Computed values

When the Hf-B pair (Hf$_{Si}$–B$_{Si}$) in beta-Si$_{3}$N$_{4}$ (charge 0, spin 1/2, about Cs symmetry, nucleus: N with 1 B at 1.56 Å and 2 Si at 1.73 to 1.74 Å, 2.5 Å from the atom with the most spin, mean of 2 alike) is calculated with HSE06 hybrid DFT, the smallest-magnitude principal value of the ¹⁴N hyperfine tensor is 2.12 MHz, the intermediate-magnitude principal value of the ¹⁴N hyperfine tensor is 2.19 MHz, the ¹⁴N hyperfine A-tensor eigenvalue with the largest absolute value is 10.2 MHz and the core-polarization contribution to the ¹⁴N isotropic hyperfine coupling constant is -2.47 MHz.